Simulation summary

crystal  symmetry  theory  CBM effective mass [m_0]
monoclinic NaMg3(HPO4)2(PO4)  C2/c  r²SCAN  0.48
rhombohedral Rb4NiAs2  R-3m  r²SCAN+rVV10  2.70
triclinic C16H28N2NiO10S4  P-1  r²SCAN+rVV10  1.60
Tl2AsOF5  I4mm  r²SCAN+rVV10  0.70
hydrogen bromide phase III  -  r²SCAN+rVV10  0.41
monoclinic LiPaI4  C2/m  r²SCAN+rVV10  1.50
orthorhombic Li5CrF8  Cmmm  r²SCAN+U  11.00
V3Si2O8  Pc  r²SCAN+U  13.00
tetragonal LiCd2GaO4  I-4  r²SCAN  0.29
CdAlBiTe  R3m  r²SCAN+rVV10  0.04
trigonal BiMnInO6  P-31c  r²SCAN+U  0.39
monoclinic Rb3Sr2UO6  C2/m  r²SCAN+U  2.40
trigonal Ba2SrSi6O12N2  P-3  r²SCAN  0.50
hexagonal Cs2Mo3O9(SeO3)  P6_3  r²SCAN  8.70
NH4I  P4/nmm  r²SCAN+rVV10  0.31
monoclinic AgCdGaTe3  Cm  r²SCAN+rVV10  0.09
monoclinic KLaP2S6  P2_1/c  r²SCAN  10.00
orthorhombic Y3Si5ON9  Pbcm  r²SCAN  1.10
orthorhombic RaPdF4  Cmc2_1  r²SCAN  5.40
monoclinic MgFeSnF6  C2  r²SCAN+U  0.70
orthorhombic BaTm2NiO5  Pnma  r²SCAN+U  2.70
Mn2(SO4)3  P21/c  r²SCAN+U  15.00
hexagonal RbVBr3  P6_3/mmc  r²SCAN+U+rVV10  4.80
Fr3ICl2  P-3m1  r²SCAN+rVV10  0.35
orthorhombic NaEuGeO4  Pnma  r²SCAN  20.00
triclinic C28H20Cl6FeN4  P-1  r²SCAN+rVV10  3.30
monoclinic CuTeF6  C2/c  r²SCAN  7.00
K2Li2SrF7  C2/m  r²SCAN  29.00
Sr2(AsO4)Br  Pbcm  r²SCAN  0.43
Mg3TiO2(BO3)2  Pmc21  r²SCAN  6.00
InGeNbO6  P42nm  r²SCAN  1.00
triclinic CsPuGeS4  P-1  r²SCAN+rVV10  13.00